Calculated properties

| Formula | Symmetry | Method | Near-Fermi-level density of states (DOS, window half-width ≈ 0.2 eV) [states/eV per atom] |
|---|---|---|---|
| hexagonal AlNbTa | P6$_{3}$/mmc | HSE06 | 0.450 |